[r2SCAN ΔSCF] amorphous In2O3, In atom (with a share of the trapped electrons; neighbours O at 2.15, 2.17, 2.51 and 2.52 Å; nearest metal In at 3.09 Å; 1.71 Å from the defect) at an O vacancy (charge 0; the missing O was bonded to 3 In; nearest metals In at 1.7 Å, In at 2.1 Å, In at 2.3 Å, In at 3.3 Å and In at 4.0 Å) (remark: not checked against measurements; a learned potential made the glass; the structure isn't a minimum in HSE06; it may ionize in a larger cell): core-level In 3d binding-energy shift (relative to its element's mean in the defect-free film) = -0.37 eV
[r2SCAN ΔSCF] low-density amorphous InGaZnO4 (5.53 g/cm³), In atom (with a share of the trapped electrons; neighbours O at 2.15, 2.21 and 2.26 Å; nearest metal Zn at 3.05 Å; 1.56 Å from the defect) at an O vacancy (charge 0; the missing O was bonded to 2 In and 1 Zn; nearest metals In at 1.6 Å, In at 1.9 Å, Zn at 3.4 Å, Zn at 3.4 Å and Zn at 3.5 Å) (remark: not checked against measurements; a learned potential made the glass): core-level In 3d binding-energy shift (relative to its element's mean in the defect-free film) = -0.20 eV